ThPaPt2 (P2_1/c) / r2SCAN, from the Fermi surface / directionally averaged Drude plasma energy 2.59 eV
La3Ge2Br3 (C2/m) / r2SCAN+rVV10, from the Fermi surface / directionally averaged Drude plasma energy 1.77 eV
CrB-type vanadium monoboride / r2SCAN, from the Fermi surface / directionally averaged Drude plasma energy 4.13 eV
LiZr3SbTe3 (P2_1/m) / r2SCAN+rVV10, from the Fermi surface / directionally averaged Drude plasma energy 1.31 eV
CaPdCd (Pnma) / r2SCAN, from the Fermi surface / directionally averaged Drude plasma energy 4.69 eV
BaSi5 (Imma) / r2SCAN+rVV10, from the Fermi surface / directionally averaged Drude plasma energy 4.62 eV
NbWO3Cl4 (Cm) / r2SCAN+rVV10, from the Fermi surface / directionally averaged Drude plasma energy 0.71 eV
Ti5CuSb2 (I4/mcm) / r2SCAN+rVV10, from the Fermi surface / directionally averaged Drude plasma energy 2.43 eV
ordered YHg0.5Zn1.5 (P6/mmm) / r2SCAN+rVV10, from the Fermi surface / directionally averaged Drude plasma energy 4.70 eV
RuIr3B (P3m1) / r2SCAN, from the Fermi surface / directionally averaged Drude plasma energy 6.92 eV
Sc3ReC4 (Immm) / r2SCAN+rVV10, from the Fermi surface / directionally averaged Drude plasma energy 2.59 eV
RePt4 (I4/m) / r2SCAN, from the Fermi surface / directionally averaged Drude plasma energy 3.99 eV
Zr3O (R32) / r2SCAN+rVV10, from the Fermi surface / directionally averaged Drude plasma energy 1.72 eV
BiNbS2 (P6_3/mmc) / r2SCAN, from the Fermi surface / directionally averaged Drude plasma energy 5.11 eV
Au2CuAl (Fm-3m) / r2SCAN, from the Fermi surface / directionally averaged Drude plasma energy 9.00 eV
LaIr3Si2 (P6/mmm) / r2SCAN, from the Fermi surface / directionally averaged Drude plasma energy 5.43 eV
TaTe3 (P21/m) / r2SCAN, from the Fermi surface / directionally averaged Drude plasma energy 3.50 eV
HfTaB4 (P6/mmm) / r2SCAN, from the Fermi surface / directionally averaged Drude plasma energy 7.47 eV
Fe2RuIr (I4/mmm) / r2SCAN, from the Fermi surface / directionally averaged Drude plasma energy 4.15 eV
V2Al (I4/mmm) / r2SCAN, from the Fermi surface / directionally averaged Drude plasma energy 3.70 eV
SrMgIn8 (P4/m) / r2SCAN, from the Fermi surface / directionally averaged Drude plasma energy 5.52 eV
LiCa2NiN2 (Pmmm) / r2SCAN+rVV10, from the Fermi surface / directionally averaged Drude plasma energy 3.33 eV
YGaI (P-3m1) / r2SCAN+rVV10, from the Fermi surface / directionally averaged Drude plasma energy 1.25 eV
Hf4In3C2Cl2 (P-3m1) / r2SCAN+rVV10, from the Fermi surface / directionally averaged Drude plasma energy 3.57 eV
Th4Si3Te2 (P-3m1) / PBEsol, from the Fermi surface / directionally averaged Drude plasma energy 3.47 eV
Ir2Pt3Al2P (P-42m) / r2SCAN, from the Fermi surface / directionally averaged Drude plasma energy 2.42 eV
BaCaAs (I4/mmm) / r2SCAN+rVV10, from the Fermi surface / directionally averaged Drude plasma energy 1.48 eV
YPd2Si (Pnma) / r2SCAN, from the Fermi surface / directionally averaged Drude plasma energy 2.43 eV
Zr3AlN (Cmcm) / r2SCAN, from the Fermi surface / directionally averaged Drude plasma energy 3.70 eV
KNb6S8 (P-3) / r2SCAN+rVV10, from the Fermi surface / directionally averaged Drude plasma energy 2.22 eV
Hf2FeH2 (I4/mmm) / r2SCAN, from the Fermi surface / directionally averaged Drude plasma energy 3.68 eV
Sr3Ag4Te (R-3m) / r2SCAN+rVV10, from the Fermi surface / directionally averaged Drude plasma energy 3.70 eV